Within r²SCAN, CoGa2 (P4/mmm) is found to have a volume of 14.6 Å³/atom.
intermetallic LaNb2Ru3 (P4/mmm) was studied in r²SCAN+SOC, where its volume equals 18.0 Å³/atom.
Within HSE, La4Cu2LiZnSi4 (Imm2) is found to have a volume of 22.1 Å³/atom.
Sr2CoRuFe2Si4 (C222) was studied in MACE-MPA-0 (machine-learned potential), where its volume equals 17.4 Å³/atom.
Within PET-OMat-S (machine-learned potential), CaPdGeSi2 (I4mm) is found to have a volume of 18.8 Å³/atom.
tantalum niobium vanadium nitride (Ta2NbVN4) (Pmm2) was studied in r²SCAN, where its volume equals 10.3 Å³/atom.
Cs2Ag3H5 (C2/m) was studied in GGA-PBEsol, where its volume equals 18.1 Å³/atom.
intermetallic Y3Au2In (P4/mmm) (biaxial ε∥ = +1%, (100) plane) was studied in GGA-PBEsol, where its volume equals 23.6 Å³/atom.
intermetallic Sr3CaRh4Sn4 (I4mm) was studied in r²SCAN, where its volume equals 25.3 Å³/atom.
SnPb3S8 (R-3) was studied in r²SCAN, where its volume equals 27.3 Å³/atom.
Sn6STe5 (P-3m1) was studied in N12, where its volume equals 30.1 Å³/atom.
Within PET-OMat-S+D3(BJ) (machine-learned potential), yttrium scandium indium nitride (YScIn2N4) (P2/m) is found to have a volume of 12.8 Å³/atom.